At the GGA-PBEsol level, Ta on Ir's site in fcc Ir (Fm-3m) (remark: this method missed its lab check) shows an isotropic principal value of the elastic dipole (positive if it expands the crystal) of 6.6 eV.

According to r2SCAN meta-GGA, a magnesium vacancy in MgO (magnesium oxide) (in its lowest form at each charge) (remark: not checked against measurements) has an isotropic principal value of the elastic dipole (positive if it expands the crystal) (charge -2, Fermi level at the valence band top) of 4.4 eV.

At the HSE06 hybrid DFT level, tin at a substitutional site in C (carbon) (Fd-3m, cubic) (in its lowest form at each charge) shows an isotropic principal value of the elastic dipole (positive if it expands the crystal) (charge 0) of 48.5 eV.

At the r2SCAN meta-GGA level, cobalt at a substitutional site in Nb (niobium) (remark: the same calculation in PBEsol missed its lab check) shows an isotropic principal value of the elastic dipole (positive if it expands the crystal) of -7.9 eV.